We ran GFN1-xTB (tight binding) on ordered GaP₀.₅As₀.₅ (space group No. 156) and found that its cell volume per atom is 23 Å³/atom.